When a C_O-Zr_Hf pair in baddeleyite-type HfO2 (charge +3, spin 1/2, on the O site with 3 Hf at a mean 2.08 Å, about C1 symmetry, nucleus: O with 1 C at 1.38 Å, 1 Hf at 2.19 Å and 1 Zr at 2.22 Å, 1.38 Å from the atom with the most spin) is calculated with DD-PBE0 on HSE06 geometries, the ¹⁷O isotropic hyperfine coupling constant is -11.0 MHz, the uniaxial hyperfine constant b of the oxygen-17 nucleus (A∥ = a + 2b) is -18.7 MHz, the oxygen-17 quadrupole coupling constant (QCC) is -7.34 MHz and the spin density integrated over the atom's Voronoi cell is 0.107 electrons.